Crystal  Space group  System  Functional  Integrated spin density summed over all Cl sites [electrons]  Integrated spin density summed over all La sites [electrons]  Integrated spin density summed over all O sites [electrons]  Integrated spin density summed over all Zr sites [electrons]
monoclinic ZrO2  P21/c  Cl on O's site next to La on Zr's site, charge -1, spin 1/2, on the O site with 3 Zr at a mean 2.09 Å, about C1 symmetry  HSE06 hybrid DFT  0.01  0.00  0.28  0.70